{"formula": "Ta₈Sn", "sg": "No. 71", "xc": "r2SCAN", "magnetic moment per atom [μ_B/atom]": 0.00}
{"formula": "Ca2InN", "sg": "Cmcm", "xc": "r2SCAN", "magnetic moment per atom [μ_B/atom]": 0.00}
{"formula": "Ba₃NiNb₂O₉ (barium nickel niobate)", "sg": "No. 164", "case": "neutral vacancy on the oxygen sublattice", "xc": "r2SCAN", "net magnetic moment of the vacancy supercell relative to the pristine supercell [μB]": 0.00}
{"formula": "ordered EuMg₀.₅Zn₀.₅", "sg": "No. 123", "xc": "r2SCAN+rVV10", "maximum local magnetic moment [μB]": 6.92, "μ_0M [T]": 0.00, "magnitude of the spin polarization at the Fermi level [%]": 0.00, "energetic preference for ferromagnetism over the lowest-lying alternative ordering [meV per magnetic atom]": -74}
{"formula": "L21 LaCu₂In", "xc": "r2SCAN", "shear modulus G [GPa]": 24, "modulus of elasticity in tension [GPa]": 65}
{"formula": "Co₃Al₂B₂", "sg": "No. 65", "case": "spin-restricted", "xc": "r2SCAN+rVV10", "density [g/cm³]": 6.29, "atomisation energy per atom [eV/atom]": 5.33, "total density of states (TDOS) at E_F [per eV per atom]": 0.583}
{"formula": "Ag₅Hg₄P₈Cl₅", "sg": "No. 12", "xc": "r2SCAN+rVV10", "V/N [Å³ per atom]": 21.8}
{"formula": "YMo6Se8", "sg": "R-3", "case": "(01-12) surface", "xc": "r2SCAN", "WF [eV]": 5.09}
{"formula": "Cs₂ZrO₃ (cesium zirconate)", "sg": "No. 63", "case": "(100) slab", "xc": "r2SCAN", "surface energy γ [J/m²]": 0.34}
{"formula": "ordered Cd₀.₂₅Zn₀.₇₅Te", "sg": "No. 215", "case": "copper at an interstitial site", "xc": "r2SCAN+rVV10", "effective volume of one added copper atom [Å³]": 14.6, "difference in total cell magnetic moment (with minus without one interstitial Cu atom) [μB]": 0.00}
{"formula": "Y₂Co₁₅Ga₂(10-14)", "sg": "No. 166", "xc": "r2SCAN", "surface energy γ [J/m²]": 2.07}
{"formula": "ZrTaCN", "sg": "P4/mmm", "xc": "r2SCAN", "formation energy per atom [eV/atom]": -1.23}
{"formula": "Nb₃As₅O₁₅", "sg": "No. 30", "xc": "r2SCAN+rVV10", "density [g/cm³]": 4.80, "ΔE vs. competing phases [meV per atom]": 117, "atomisation energy per atom [eV/atom]": 5.33}
{"formula": "K₂HgO₂", "sg": "No. 139", "xc": "HSE06", "theoretical direct gap E_g^dir [eV]": 3.69}
{"formula": "wolframite-type magnesium molybdate(111)", "xc": "r2SCAN+U", "surface energy γ [J/m²]": 0.80}
{"formula": "La16Ga16O47Se", "sg": "C2", "xc": "HSE06", "theoretical band gap in the presence of spin-orbit coupling [eV]": 4.30, "density [g/cm³]": 7.21, "ΔE vs. competing phases [meV per atom]": 64}